DFT results

When the recoil ejection of HfCl from the surface of a-HfO2 carrying 6.7 OH nm⁻², 1.7 nm⁻² of which were then replaced by Cl (outward-normal kick to the whole HfCl group incl. shared ligands, 6 Hf-O and 1 Cl-Hf bonds to the surface, Hf 3.57 Å below the highest atom, 1.19 nm² cell, 0 K) is calculated with DFT-r2SCAN (remark: not checked against measurements; a learned potential made the glass), the unrelaxed removal energy of neutral HfCl (all atoms fixed) is 22.00 eV.